Computed values

Calculations on a C atom (in C8H23HfN4; bonded to 3 H and N; C-N 1.45 Å; one of 2 alike) of the adsorbed product of the step O-Hf(NEtMe)3* + Me2NNH2 → O-Hf(NEtMe)2(NHNMe2)* + HNEtMe (earlier: Hf(NEtMe)4 binds at O-H and loses NEtMe as HNEtMe) on α-cristobalite SiO2(101) with 4.9 single silanols per nm² (coverage 0.61 per nm²) with r2SCAN ΔSCF on r2SCAN+rVV10 geometries (remark: not checked against measurements; the product may have lower forms) yield a core-level C 1s binding-energy shift (relative to C bonded to 3 H and N in gaseous Me2NNH2) of -0.62 eV, an initial-state part of the C 1s shift (relative to C bonded to 3 H and N in gaseous Me2NNH2) of 0.37 eV and a final-state (screening) part of the C 1s shift (relative to C bonded to 3 H and N in gaseous Me2NNH2) of -0.99 eV.